Calculated properties

Q: What does DFT-r2SCAN give for the Ir2Si (100) surface (Pnma) (7.9 Å film)?
A: The mean nearest-neighbor separation is 2.396 Å, the height difference between the highest and lowest nuclei in the film is 6.814 Å and the min. internuclear distance is 2.310 Å.